First-principles data

At the r²SCAN level, Ti6Mn3TlSn2 (Cmmm, orthorhombic) shows a ΔEf of -0.10 eV atom⁻¹.